Formula & Symmetry & Method & Remark & Enthalpy of mixing ΔH_mix from the P-6 end members TaVN2 and NbVN2 [meV/atom] \\
\hline
N6 Nb1 Ta2 V3 & P-6 & PBE & doubtful: it includes the strain energy of another functional's geometry & -5.703 \\